Simulation summary

* Mo(110)-(2×1)-O (θ = 1/2, 3-fold hollow sites), Hf atom (in C6H18HfN3; bonded to 3 N, and to 2 O of the surface) of reacted Hf(NMe2)4 (split into C6H18HfN3 (on Mo and O) and C2H6N (on Mo)), at a coverage of 0.89/nm²: RPBE ΔSCF on r2SCAN+rVV10 geometries (remark: its lab check passed, but had no case like this; its calibration, in a metal, may not carry over; other products may be lower; less sure for a transition metal in a compound) core-level Hf 4f7/2 binding energy (from the Fermi level, calibrated to one measured line) 15.43 eV
* hydroxylated monoclinic HfO2(-111), with 2.3 terminal OH and 2.3 bridging OH per nm², surface Hf atom (bonded to 7 O; 1.8 Å below the adsorbate-free surface's top heavy atom) beside reacted CF3COOH (split into C2F3O2 (on Hf) and H (on O)), coverage 0.76 per nm²: r2SCAN ΔSCF on r2SCAN+rVV10 geometries (remark: its lab check passed, but had no case like this; its calibration, in a metal, may not carry over; other products may be lower; less sure for a transition metal in a compound) core-level Hf 4f7/2 binding energy (from the vacuum level of the adsorbate-free surface, calibrated to one measured line) 21.50 eV
* (10-10) face of beta-Si3N4 bearing 4.5 NH2 and 4.5 NH species per square nanometre, Hf atom (in C6H18HfN3; bonded to 3 N, and to 2 N of the surface) of the adsorbed product of the step N-H* + Hf(NMe2)4 → N-Hf(NMe2)3* + HNMe2, at a coverage of 0.76/nm²: r2SCAN ΔSCF on r2SCAN+rVV10 geometries (remark: its lab check passed, but had no case like this; its calibration, in a metal, may not carry over; the product may have lower forms; less sure for a transition metal in a compound) core-level Hf 4f7/2 binding energy (from the vacuum level of the adsorbate-free surface, calibrated to one measured line) 19.27 eV
* dried amorphous SiO2, with strained, exposed Si and 1.4 free OH per nm², Hf atom (bonded to 4 O, and to O of the surface) of intact adsorbed Hf(OMe)4, coverage 0.69 per nm²: PBEsol ΔSCF on r2SCAN+rVV10 geometries (remark: its lab check passed, but had no case like this; one small patch, and a learned potential made the glass; the surface is metastable, as it has a lower form; its calibration, in a metal, may not carry over; at best metastable, as a reacted form is lower; less sure for a transition metal in a compound) core-level Hf 4f7/2 binding energy (from the vacuum level of the adsorbate-free surface, calibrated to one measured line) 22.66 eV
* hydroxylated alpha-phase Al2O3 (0001) with 15.3 × 10¹⁴ bridging OH groups per cm², Hf atom (bonded to 4 O, and to O of the surface) of intact adsorbed Hf(OiPr)4, at a coverage of 0.73/nm²: PBEsol ΔSCF on r2SCAN+rVV10 geometries (remark: its lab check passed, but had no case like this; its calibration, in a metal, may not carry over; less sure for a transition metal in a compound) core-level Hf 4f7/2 binding energy (from the vacuum level of the adsorbate-free surface, calibrated to one measured line) 20.41 eV